SevenNet-0 (machine-learned potential) run on hafnium zirconium nitride HfZr2N3 (space group I4/mmm, #139), -0.8% uniaxial strain along [001] finished: energy relative to the unstrained cell = 0.939 meV/atom, uniaxial stress, positive in tension = -3.131 GPa